Calculated properties

Ca4AuZn [P4/mmm]
functional: r2SCAN
lattice constant a: 3.677 Å
lattice constant c: 13.27 Å
density: 3.910 g/cm³
mean distance to the nearest neighbour: 3.135 Å
shortest distance between two atoms: 3.120 Å

scandium(I) chloride [R-3m]
functional: rev-vdW-DF2
theoretical band gap: 0.00 eV

MoPd3 (100) surface [I4/mmm], 7.7 Å thick film
functional: PBEsol
surface energy: 2.39 J/m2

MnNiZn3Cd3 [Amm2]
functional: r2SCAN
remark: doubtful: it includes the strain energy of another functional's geometry
energy of mixing from MnNiZn6 and MnNiCd6 in the P4/mmm structure: 71.61 meV/atom

LuPdAl (10-10) surface [P-62m], 12.4 Å thick film
functional: r2SCAN
remark: doubtful
density of states within about 0.2 eV of the Fermi level: 0.661 states/eV per atom

WMoSTe3 [P21/m], sheet, 1 layer
functional: r2SCAN+rVV10
remark: doubtful
electron affinity: 4.06 eV

FeNbF6 [Fm-3m], neutral Fe vacancy, 32-atom cell
functional: r2SCAN+rVV10
net spin moment of the cell: 10 μB
largest spin moment on one atom: 3.684 μB

cuprite red copper oxide (311) surface, 3.8 Å thick film
functional: HISS
theoretical band gap: 1.90 eV
observed: bulk Cu2O (cuprite, Pn-3m): band gap 2.0 eV

ZrF [P42/mmc]
functional: r2SCAN
volume: 16.2 Å³/atom

CuPtBiS3 (001) surface [P212121], 6.2 Å thick film
functional: r2SCAN+D3(BJ)-ATM+SOC
ionization potential: 5.11 eV

1T-silicon ditelluride, Cl_Te, site fraction 1/18
functional: r2SCAN+rVV10
density of states within about 0.4 eV of the Fermi level: 0.331 states/eV per atom

Al3GaS4F4 [P3m1]
functional: SCAN
remark: doubtful: it includes the strain energy of another functional's geometry
energy of mixing from GaSF and AlSF in the P3m1 structure: 0.871 meV/atom

Sn2HfSiO6 [R3], isolated sheet, 2-layer
functional: HSE06
remark: doubtful
ionization potential: 5.31 eV

AgCdInSe3 [Cm]
functional: PBEsol
volume: 27.6 Å³/atom

calcium dioxide (001) surface [Immm], 11.4 Å thick film
functional: optB88-vdW
ionization potential: 4.17 eV

Zr2Cu2GeSiSb2 [P-4m2], neutral V_Si, 32-atom supercell
functional: TASK
density of states within about 0.4 eV of the Fermi level: 0.215 states/eV per atom

MoRh2Co (100) surface [I4/mmm], 5.6 Å thick film
functional: HSE06
magnetic moment: 0.76 μB/atom

cadmium indium selenide [I-42m], neutral V_In (site 2 of 2), 28-atom supercell
functional: PBEsol
net spin moment of the cell: 1 μB
largest spin moment on one atom: 0.215 μB

AgInHfS3 [Cmcm]
functional: PBEsol
remark: doubtful
mean electronic relative permittivity: 13.70
long-wavelength refractive index (mean over directions): 3.701

ordered Mg0.2Cd0.8Te [R3m]
functional: HSE06
volume: 35.0 Å³/atom

Mo2Ru5 (11-20) surface [R-3m], 6.7 Å thick film
functional: r2SCAN
theoretical band gap: 0.00 eV

CoCu3Al6 (11-20) surface [P3m1], 6.1 Å thick film
functional: r2SCAN
mean distance to the nearest neighbour: 2.419 Å
distance between the film's outermost nuclei: 4.357 Å
shortest distance between two atoms: 2.316 Å

Pb3S2Te [C2/c]
functional: MACE-MPA-0 (machine-learned potential)
lowest optical phonon at the zone centre (negative if imaginary): -48.82 cm⁻¹

Rh3In [Pmmn], (100) surface, 6.8 Å film
functional: HSE12
remark: doubtful: it includes the strain energy of another functional's geometry
surface energy: 1.57 J/m2

Cd2SnO4 [C2/m], (010) surface, 8.2 Å film
functional: LDA
theoretical band gap: 0.65 eV

Hf2CuSi4 [Cmcm], (001) surface, 9.1 Å film
functional: HSE06
density of states within about 0.2 eV of the Fermi level: 0.345 states/eV per atom

CoZnO2 [Pc], F_O (next to 3 Co and 1 Zn), site fraction 1/16
functional: PBEsol
lattice constant a: 3.186 Å
lattice constant b: 5.502 Å
lattice constant c: 6.080 Å
mean distance from the doped site to its 4 nearest neighbours: 2.314 Å
change in volume per atom: 0.075 %

MnWN2 [P63/mmc], Cr_W, site fraction 1/8
functional: HSE06
remark: doubtful: it includes the strain energy of another functional's geometry
substitution energy: 1.43 eV

ZnVO3 (010) surface [Cmcm], 15.2 Å thick film
functional: PBEsol
magnetic moment: 0.20 μB/atom

Cd4TeSe2S [Cm]
functional: Stillinger-Weber (force field)
volume: 28.4 Å³/atom

Mo3VS6Se2 [P3m1], neutral antisite vanadium on the sulfur sublattice (site 6 of 6), 36-atom simulation cell, with respect to the elemental phases
functional: MACE-MPA-0 (machine-learned potential)
remark: doubtful: it includes the strain energy of another functional's geometry
formation energy: 3.46 eV

IrPt2CuAl8 [C222], neutral V_Pt (next to 8 Al and 2 Cu), 36-atom simulation cell, with respect to the elemental phases
functional: HSE06
remark: doubtful: it includes the strain energy of another functional's geometry
formation energy: 3.10 eV